Simulation summary

r2SCAN+rVV10 predicts that rhombohedral ScSiSe3 (space group R-3) (T/K = 300) has a κL of 7.7 W/m-K, a kL (no isotope scattering) of 8.0 W/m-K, a lattice contribution to the thermal conductivity with 100 nm grains of 4.3 W/m-K, a lattice thermal diffusivity αL of 5.0 mm²/s, a heat capacity at constant volume (Cv) of 1.55 MJ/(m³ K) and an anharmonic phonon line width in % of frequency (heat-capacity-weighted average) of 0.93.
r²SCAN gives orthorhombic AgNa2As (space group Cmcm) (T/K = 300) a κL of 1.4 W/m-K, a kL (no isotope scattering) of 1.4 W/m-K, a lattice contribution to the thermal conductivity with 100 nm grains of 1.1 W/m-K, a lattice thermal diffusivity αL of 0.77 mm²/s, a heat capacity at constant volume (Cv) of 1.76 MJ/(m³ K) and an anharmonic phonon line width in % of frequency (heat-capacity-weighted average) of 4.2.
r2SCAN+U gives triclinic V2LuO6 (space group P-1) (T/K = 300) a κL of 4.5 W/m-K, a kL (no isotope scattering) of 4.5 W/m-K, a lattice contribution to the thermal conductivity with 100 nm grains of 3.1 W/m-K, a lattice thermal diffusivity αL of 1.7 mm²/s, a heat capacity at constant volume (Cv) of 2.62 MJ/(m³ K) and an anharmonic phonon line width in % of frequency (heat-capacity-weighted average) of 2.3.
r²SCAN predicts that triclinic CuCd2P2O8 (space group P-1) (T/K = 300) has a κL of 3.9 W/m-K, a kL (no isotope scattering) of 3.9 W/m-K, a lattice contribution to the thermal conductivity with 100 nm grains of 2.7 W/m-K, a lattice thermal diffusivity αL of 1.7 mm²/s, a heat capacity at constant volume (Cv) of 2.26 MJ/(m³ K) and an anharmonic phonon line width in % of frequency (heat-capacity-weighted average) of 2.3.
r2SCAN+rVV10 predicts that orthorhombic In2BaTe2Se2 (space group Cccm) (T/K = 600) has a κph ∥ a of 1.0 W/m-K, a lattice thermal conductivity along the b axis of 0.62 W/m-K and a phonon thermal conductivity parallel to c of 0.55 W/m-K.
r²SCAN gives B19 IrW (T/K = 600) (remark: metallic, and in good metals electrons carry most of the heat; by r2SCAN, their part is 62 W/(m K) at 300 K; the lattice part leaves out scattering by electrons, so may be too high) a κL of 17 W/m-K, a kL (no isotope scattering) of 18 W/m-K, a lattice contribution to the thermal conductivity with 100 nm grains of 13 W/m-K, a lattice thermal diffusivity αL of 6.4 mm²/s, a heat capacity at constant volume (Cv) of 2.75 MJ/(m³ K) and an anharmonic phonon line width in % of frequency (heat-capacity-weighted average) of 0.46.
r²SCAN predicts that orthorhombic ordered Mg0.75Hg0.25O (space group Cmmm) (T/K = 300) has a κL of 3.5 W/m-K, a kL (no isotope scattering) of 3.5 W/m-K, a lattice contribution to the thermal conductivity with 100 nm grains of 3.1 W/m-K, a lattice thermal diffusivity αL of 1.1 mm²/s, a heat capacity at constant volume (Cv) of 3.16 MJ/(m³ K) and an anharmonic phonon line width in % of frequency (heat-capacity-weighted average) of 5.5.
r²SCAN gives monoclinic MgWO4 (magnesium tungstate) (space group P2/c) (T/K = 600) a κph ∥ a of 3.9 W/m-K, a lattice thermal conductivity along the b axis of 3.0 W/m-K and a phonon thermal conductivity parallel to c of 3.4 W/m-K.
r²SCAN gives orthorhombic Rh2BaGe4S6 (space group Pbca) (T/K = 600) a κph ∥ a of 2.2 W/m-K, a lattice thermal conductivity along the b axis of 1.3 W/m-K and a phonon thermal conductivity parallel to c of 1.9 W/m-K.
r2SCAN+rVV10 gives tetragonal SnIn2MgAs4 (space group I-42m) (T/K = 600) a κL of 5.5 W/m-K, a kL (no isotope scattering) of 5.5 W/m-K, a lattice contribution to the thermal conductivity with 100 nm grains of 2.7 W/m-K, a lattice thermal diffusivity αL of 3.8 mm²/s, a heat capacity at constant volume (Cv) of 1.47 MJ/(m³ K) and an anharmonic phonon line width in % of frequency (heat-capacity-weighted average) of 2.2.
r²SCAN gives orthorhombic Cu2Ti (space group Cmcm) (T/K = 300) (remark: metallic, and in good metals electrons carry most of the heat; the lattice part leaves out scattering by electrons, so may be too high) a κph ∥ a of 8.9 W/m-K, a lattice thermal conductivity along the b axis of 8.6 W/m-K and a phonon thermal conductivity parallel to c of 7.7 W/m-K.
r²SCAN predicts that Ba6Sc2Al4O15 (space group P2/c) (at 300 K) has a κL of 1.9 W/m-K, a kL (no isotope scattering) of 1.9 W/m-K, a lattice contribution to the thermal conductivity with 100 nm grains of 1.5 W/m-K, a lattice thermal diffusivity αL of 0.87 mm²/s, a heat capacity at constant volume (Cv) of 2.17 MJ/(m³ K) and an anharmonic phonon line width in % of frequency (heat-capacity-weighted average) of 3.7.
r2SCAN+rVV10 predicts that monoclinic Bi4Sc2Ba3 (space group C2/m) (T/K = 300) has a κph ∥ a of 0.81 W/m-K, a lattice thermal conductivity along the b axis of 1.6 W/m-K and a phonon thermal conductivity parallel to c of 0.74 W/m-K.
r²SCAN gives orthorhombic ZnMgLa2S5 (space group Cmc21) (T/K = 300) a κph ∥ a of 3.3 W/m-K, a lattice thermal conductivity along the b axis of 2.0 W/m-K and a phonon thermal conductivity parallel to c of 2.0 W/m-K.
r2SCAN+rVV10 predicts that orthorhombic ScCuBaTe2Se (space group Cmcm) (T/K = 300) has a κph ∥ a of 3.1 W/m-K, a lattice thermal conductivity along the b axis of 1.7 W/m-K and a phonon thermal conductivity parallel to c of 2.5 W/m-K.
r²SCAN gives Dy3NiGaS7 (space group P63) (at 300 K) a κL of 1.7 W/m-K, a kL (no isotope scattering) of 1.8 W/m-K, a lattice contribution to the thermal conductivity with 100 nm grains of 1.2 W/m-K, a lattice thermal diffusivity αL of 0.93 mm²/s, a heat capacity at constant volume (Cv) of 1.87 MJ/(m³ K) and an anharmonic phonon line width in % of frequency (heat-capacity-weighted average) of 2.1.